Simulation summary

DFT (r2SCAN) run on O2Zn2F5 in Cmmm finished: Drude plasma energy ħΩ_p = 1.11 eV, v_F,rms = 1.15 ×10⁵ m/s, ρλ = 56.7 ×10⁻¹⁶ Ω m², min. plasma freq. = 0.37 eV, largest principal value of ω_p = 1.66 eV, product of resistivity and electron mean free path along the most favourable axis = 34.9 ×10⁻¹⁶ Ω m²
DFT (r2SCAN) run on Sr2Pd4In3Bi in P-4m2 finished: Drude plasma energy ħΩ_p = 4.18 eV, v_F,rms = 6.40 ×10⁵ m/s, ρλ = 19.1 ×10⁻¹⁶ Ω m², min. plasma freq. = 2.59 eV, largest principal value of ω_p = 4.78 eV, product of resistivity and electron mean free path along the most favourable axis = 14.6 ×10⁻¹⁶ Ω m²
DFT (r2SCAN) run on Ag2Ga10Sn in Fmmm finished: Drude plasma energy ħΩ_p = 6.67 eV, v_F,rms = 9.48 ×10⁵ m/s, ρλ = 11.4 ×10⁻¹⁶ Ω m², min. plasma freq. = 5.82 eV, largest principal value of ω_p = 7.70 eV, product of resistivity and electron mean free path along the most favourable axis = 8.90 ×10⁻¹⁶ Ω m²
DFT (r2SCAN) run on Th2Au3Ga in Pmm2 finished: Drude plasma energy ħΩ_p = 3.42 eV, v_F,rms = 4.18 ×10⁵ m/s, ρλ = 19.2 ×10⁻¹⁶ Ω m², min. plasma freq. = 2.65 eV, largest principal value of ω_p = 4.51 eV, product of resistivity and electron mean free path along the most favourable axis = 12.1 ×10⁻¹⁶ Ω m²